DFT results

| Compound | Symmetry | Method | Result |
|---|---|---|---|
| LiMg2Ni2Sb2 | R3m | r2SCAN meta-GGA | phonon-limited resistivity at 300 K along the best direction in r2SCAN 9.38 μΩ cm; ratio of the highest to the lowest resistivity by direction in r2SCAN 1.02; phonon-limited resistivity at 77 K by Ziman's formula in r2SCAN 1.41 μΩ cm; rise of the phonon-limited resistivity with temperature at 300 K in r2SCAN 0.37 % per K; Drude lifetime of the electrons at 300 K 26.4 fs; plasma energy in r2SCAN 4.43 eV |
| NaGe₂H₂(OH) | P-3m1 | r²SCAN+rVV10 | mean electron mass 0.10 electron masses |
| ZnGaON | Pmc2₁ | r2SCAN meta-GGA | volume 11.7 Å³ per atom |
| SrHg3 | P63/mmc | r²SCAN+rVV10 | density 10.86 g/cm³; energy above competing phases -18 meV/atom; cohesive energy 1.52 eV/atom; states at Fermi level 0.50 per eV per atom |